Calculated properties

According to DFT-r2SCAN, W₆Mo₃Cr in P2₁/m has a volume of 15.4 Å3/atom. At the DFT-r2SCAN level, ScBC in Immm shows a volume of 9.0 Å3/atom. At the DFT-r2SCAN level, Sc₃ZrFe₈ in R3m shows a volume of 14.6 Å3/atom. According to r²SCAN+rVV10, BaSr₃As₃ in P2₁3 has a volume of 31.1 Å3/atom. At the DFT-r2SCAN level, LaZn₉In₂ in R3̄m shows a volume of 17.7 Å3/atom. At the DFT-r2SCAN level, Rb3Y3NpO8 in R-3m shows a volume of 18.4 Å3/atom. At the DFT-r2SCAN level, NiPtGa₆ in C2/m shows a volume of 17.0 Å3/atom. According to DFT-r2SCAN, Ti4ZnAl3 in P4/mmm has a volume of 15.9 Å3/atom. At the DFT-r2SCAN level, Sc₇Pd₃ in P6₃mc shows a volume of 21.6 Å3/atom. At the r²SCAN+U level, cesium hexabromouranate(V) (CsUBr₆) in R3̄m shows a volume of 42.8 Å3/atom. At the DFT-r2SCAN level, KCu₂InF₈ in I422 shows a volume of 12.9 Å3/atom. At the r²SCAN+U level, CsIn₂MoF₈ in P1̄ shows a volume of 20.1 Å3/atom. According to r²SCAN+U, Ba₃AcMn₂O₈ in Amm2 has a volume of 14.8 Å3/atom. At the DFT-r2SCAN level, La4MgFe in F-43m shows a volume of 30.9 Å3/atom. According to DFT-r2SCAN, Sc₄RhAg₃ in P4/mmm has a volume of 19.0 Å3/atom. At the r²SCAN+rVV10 level, Rb₃AuTe in P2₁/m shows a volume of 40.8 Å3/atom. At the r²SCAN+rVV10 level, C12H14Br2N2O4Zn in P-1 shows a volume of 10.7 Å3/atom. At the DFT-r2SCAN level, SrNiP in P6₃/mmc shows a volume of 19.8 Å3/atom. At the DFT-r2SCAN level, Ca3Sc2HfAs6 in C2/m shows a volume of 23.1 Å3/atom. At the DFT-r2SCAN level, Ca₃Zn₉Ge₂ in Immm shows a volume of 18.4 Å3/atom. According to r²SCAN+rVV10, Ga₂AlAsSe₃ in Cm has a volume of 24.1 Å3/atom. At the DFT-r2SCAN level, Ce2MgN2Se2 in C2/m shows a volume of 19.0 Å3/atom. At the r²SCAN+U level, RaNpO₃ in Imma shows a volume of 17.7 Å3/atom. At the DFT-r2SCAN level, Na₂TiV₂Se₆ in P1̄ shows a volume of 22.2 Å3/atom. According to DFT-r2SCAN, Sr₂MgS₃ in P3̄m1 has a volume of 24.0 Å3/atom. At the DFT-r2SCAN level, KNaTeO₄ in P2₁/m shows a volume of 18.3 Å3/atom. At the r²SCAN+U level, NiPtTaO₆ in P4₂nm shows a volume of 11.0 Å3/atom. According to r²SCAN+U, RbRa₂Fe₂F₉ in P1 has a volume of 15.7 Å3/atom. According to r²SCAN+rVV10, Rb₂CrU₂S₆ in C2/m has a volume of 28.0 Å3/atom. At the DFT-r2SCAN level, YCuSb₂ in P4/nmm shows a volume of 22.9 Å3/atom. According to DFT-r2SCAN, Zr₂CuAu in Pmma has a volume of 18.8 Å3/atom. According to r²SCAN+rVV10, C₁₇H₁₀BrNO₃ in P1̄ has a volume of 10.2 Å3/atom.